Computed values

formula  space group  system  functional  remark  result
CrCd4In7Sn4As16(001) surface  I-4  -  r2SCAN+rVV10  -  surface formation energy 0.83 J m⁻²
Ga4SiC4(10-10) surface  P6_3mc  -  r²SCAN  -  surface formation energy 1.56 J m⁻²
Li2SiF6  P321  -  r2SCAN+rVV10  -  incompressibility 58 GPa
Sr2Pd3  Cmce  -  r²SCAN  -  average volume per atom 23.4 Å³/atom
tetradymite-type Sb2Te2Se  R-3m  -  G₀W₀@r2SCAN, before the exciton  -  computed G0W0 band gap without excitonic effects 0.38 eV
Al4TiO8  C2/m  -  HSE06  -  formation energy from the elements -3.15 eV per atom
ZrSn2O6  P-31m  neutral missing O atom (v_O), O-rich  r²SCAN  -  formation energy E_f 4.46 eV
Sr2OS  P4/nmm  -  r2SCAN+rVV10  -  net spin moment 0.00 μ_B/atom
Cu6Ge(21-37) surface  R-3m  -  r²SCAN  -  work function 4.66 eV
BiCoO(AsO4)  P-1  -  r2SCAN+U  -  formation energy from the elements -1.48 eV per atom
PbZr2TiO8  P2  -  HSE06  -  computed E_gap 3.49 eV
CsZnTl4  Cmcm  -  RPBE  relaxed again to a c axis 16% longer than its try's  *CO adsorption energy ΔE from RPBE -0.10 eV